crystal; system; functional; remark; O 1s XPS binding energy shift (initial-state approximation) referenced to the mean of all O sites in the defect-free film [eV]; initial-state ΔBE(O 1s) vs. the same atom without the defect [eV]
low-density amorphous InGaZnO4 (5.24 g/cm³); "O atom (bonded to 1 In, 1 Ga and 1 Zn; 2.85 Å from the defect) at an O vacancy holding two H (charge +2; as one H on metal and a hydroxyl; the missing O was bonded to 2 Ga and 1 Zn; nearest metals Ga at 1.7 Å, Ga at 1.9 Å, In at 4.0 Å, Ga at 4.0 Å and Zn at 4.2 Å)"; DFT-r2SCAN; "not checked against measurements; a learned potential made the glass; without the cell's charged background, about 0.2 eV higher per unit of positive charge; with the core hole its sign may differ"; 0.12; 0.31